First-principles data

GGA-PBEsol predicts that Co<sub>2</sub>PtNiAlSi [#24] (-0.5% isotropic strain within the (100) plane) has a density of states within about 0.4 eV of the Fermi level of 0.988 states/eV per atom, an energy relative to the unstrained cell of 0.531 meV/atom and a mean in-plane stress, positive in tension of -1.324 GPa. OFR2 gives TiVB<sub>4</sub> [#191] ((1+1) SL) a density of states within about 0.4 eV of the Fermi level of 0.320 states/eV per atom, a Drude plasma energy (mean over directions) of 5.526 eV, a Drude plasma energy (in the basal plane) of 5.662 eV, a Drude plasma energy (along c) of 5.243 eV, a resistivity times mean free path, ρλ (mean over directions) of 8.957 10⁻¹⁶ Ω m² and a resistivity times mean free path, ρλ (in the basal plane) of 8.375 10⁻¹⁶ Ω m². r2SCAN+D3(BJ) predicts that SnPt<sub>3</sub>Te<sub>8</sub> [#12] has a density of states within about 0.4 eV of the Fermi level of 0.329 states/eV per atom. r²SCAN gives PtSi<sub>2</sub> [#225] a density of states within about 0.4 eV of the Fermi level of 0.265 states/eV per atom. EV93 gives Fe4ZnGa3Al4 [Imm2] a density of states within about 0.4 eV of the Fermi level of 0.622 states/eV per atom. HSE06 gives WTe<sub>3</sub>Se<sub>8</sub> [#166] (at 2 gigapascals) a density of states within about 0.4 eV of the Fermi level of 0.300 states/eV per atom. GGA-PBEsol gives MoRh2Si [P4/mmm] a density of states within about 0.4 eV of the Fermi level of 0.646 states/eV per atom and a highest zone-centre vibration of the computed cell of 386.3 cm⁻¹. r²SCAN predicts that Nb<sub>6</sub>V<sub>4</sub>CrFe [#12] has a density of states within about 0.4 eV of the Fermi level of 1.180 states/eV per atom, a shear modulus (Hill average) of 30.60 GPa, a Young's modulus (Hill average) of 87.15 GPa, a highest zone-centre vibration of the computed cell of 270.3 cm⁻¹, an energy of mixing from Nb3V2Cr and Nb3V2Fe in the Cmmm structure of -3.437 meV/atom and a Poisson's ratio (Hill average) of 0.424. BLYP gives CuAl2-type FeSn<sub>2</sub> (remark: not the ground state) a density of states within about 0.4 eV of the Fermi level of 0.643 states/eV per atom, a spin polarisation near the Fermi level of -25.53 % and a largest spin moment on one atom of 1.773 μB. In experiments on it, the ordered moment is 1.64 μB (C16 (CuAl2 type), for Fe, 5 K). r²SCAN predicts that Mg2ScAg3 [P4/mmm] has a density of states within about 0.4 eV of the Fermi level of 0.461 states/eV per atom and a highest zone-centre vibration of the computed cell of 244.6 cm⁻¹. GGA-PBEsol predicts that In4AuSbAs4 [Imm2] has a density of states within about 0.4 eV of the Fermi level of 0.382 states/eV per atom, a shear modulus (Hill average) of 12.48 GPa, a Young's modulus (Hill average) of 34.83 GPa, a highest zone-centre vibration of the computed cell of 213.7 cm⁻¹, a Poisson's ratio (Hill average) of 0.395 and a longitudinal speed of sound in a polycrystal of 3.378 km/s. PBEsol+D3 predicts that Au<sub>3</sub>Ga<sub>3</sub>SSe<sub>5</sub> [#8] has a density of states within about 0.4 eV of the Fermi level of 0.293 states/eV per atom. LDA predicts that TiMo<sub>2</sub> [#227] has a density of states within about 0.4 eV of the Fermi level of 0.693 states/eV per atom. r2SCAN-L gives Ti<sub>3</sub>RuCd<sub>2</sub> [#123] a density of states within about 0.4 eV of the Fermi level of 0.782 states/eV per atom, a spin polarisation near the Fermi level of -3.19 % and a largest spin moment on one atom of 0.741 μB. GGA-PBEsol gives Mg2HgO3 [Cmcm] a density of states within about 0.4 eV of the Fermi level of 0.061 states/eV per atom, a shear modulus (Hill average) of 54.05 GPa, a Young's modulus (Hill average) of 144.0 GPa, a Poisson's ratio (Hill average) of 0.332, a longitudinal speed of sound in a polycrystal of 5.453 km/s and a transverse speed of sound in a polycrystal of 2.735 km/s. MS-PBEl predicts that BaZnF<sub>5</sub> [#15] has a density of states within about 0.4 eV of the Fermi level of 0.590 states/eV per atom. HSE06 gives Lu6SeS12 [R-3] (remark: doubtful) a density of states within about 0.4 eV of the Fermi level of 0.056 states/eV per atom. LDA gives HfRu<sub>2</sub>Al [#166] a density of states within about 0.4 eV of the Fermi level of 0.812 states/eV per atom. HSE06 predicts that La<sub>3</sub>GdY<sub>4</sub>Bi<sub>4</sub> [#12] has a density of states within about 0.4 eV of the Fermi level of 0.599 states/eV per atom, a spin polarisation near the Fermi level of 0.19 %, a largest spin moment on one atom of 7.676 μB and an energy of mixing from LaYBi and GdYBi in the I4/mmm structure of 3.449 meV/atom. optB88-vdW predicts that Ti<sub>2</sub>VRh<sub>9</sub> [#164] has a density of states within about 0.4 eV of the Fermi level of 0.818 states/eV per atom. SOGGA11 predicts that LiNi2AsP [Cmcm] has a density of states within about 0.4 eV of the Fermi level of 0.596 states/eV per atom and an energy of mixing from LiNi2P2 and LiNi2As2 in the I4/mmm structure of 7.310 meV/atom. MGGAC predicts that WGe<sub>5</sub>C<sub>6</sub> [#21] (constrained to the WSi<sub>5</sub>C<sub>6</sub> lattice) has a density of states within about 0.4 eV of the Fermi level of 0.337 states/eV per atom. r²SCAN gives Rb<sub>2</sub>KPdCl<sub>2</sub>F<sub>4</sub> [#87] a density of states within about 0.4 eV of the Fermi level of 0.276 states/eV per atom and a highest zone-centre vibration of the computed cell of 494.1 cm⁻¹. GGA-PBEsol predicts that YPdCdGe2 [F222] has a density of states within about 0.4 eV of the Fermi level of 0.254 states/eV per atom.